Computed values

According to HSE06, Ce on Pb's site in Pb2ZrTiO6 [R3m] (on the 3a site with 9 O neighbours at a mean 2.77 Å) has a d$_{min}$(Ce–O), q = +2 of 2.17 Å, a Ce off-site displacement, q = +2 of 0.56 Å, a d$_{min}$(Ce–O), q = +1 of 2.48 Å, a Ce off-site displacement, q = +1 of 0.09 Å, a d$_{min}$(Ce–O), q = 0 of 2.37 Å and a Ce off-site displacement, q = 0 of 0.11 Å.
According to HSE06, the point defect Ce$_\text{Ti}$ in anatase TiO$_{2}$ has a d$_{min}$(Ce–O), q = 0 of 2.12 Å and a Ce off-site displacement, q = 0 of 0.01 Å.